BaPbF4 (P4/mmm) was studied in GGA-PBEsol, where its electron band mass equals 0.52 m_e.
SrSn4Se2S3 (Imm2) was studied in r²SCAN, where its electron band mass equals 0.16 m_e.
InSnIBr2 (C2/m) was studied in r²SCAN, where its electron band mass equals 0.38 m_e.
Within GGA-PBEsol, ScTaO4 (C2/m) is found to have an electron band mass of 0.93 m_e.
TlGeSbCl6 (P312) was studied in revTPSS, where its electron band mass equals 0.57 m_e.
Rb2TeO2F4 (C2/m) was studied in r2SCAN+D4, where its electron band mass equals 0.82 m_e.
Within GGA-PBEsol, Rb2TlInBr4 (P2/m) is found to have an electron band mass of 0.42 m_e.
Within r2SCAN+D3(BJ)-ATM, Na3Li5S4 (Pm) is found to have an electron band mass of 0.40 m_e.
Be2Zn4Se4STe (P1) was studied in GGA-PBEsol, where its electron band mass equals 0.18 m_e.
CsCaP (P4/nmm) was studied in BEEF-vdW, where its electron band mass equals 0.58 m_e.
Within r2SCAN+D3(BJ), TiZr2S3Se3 (P3m1) (remark: doubtful) is found to have an electron band mass of 0.91 m_e.
In6Te3Se2S (P1) was studied in r²SCAN, where its electron band mass equals 0.20 m_e.